Calculated properties

Compound  Space group  System  Method  Remark  Result
Fe2SbO5  I41/amd  -  DFT (PBE)  doubtful: it includes the strain energy of another functional's geometry  formation energy from the elements -1.04 eV/atom
TiCr3Se6  R3  -  rev-vdW-DF2+U  doubtful  net magnetization 0.24 μB per atom
HfPt2Se6  P-3m1  +1% uniaxial strain along [1-100], other dimensions held  PBE+D3(BJ)  -  near-Fermi-level density of states (DOS, window half-width ≈ 0.2 eV) 0.131 states/eV per atom; E_strained − E_unstrained 0.982 meV per atom; σ (uniaxial, tension positive) 1.480 GPa
SrCoF4  I4/mcm  -  PBE+U  -  largest on-site spin moment 2.790 μ_B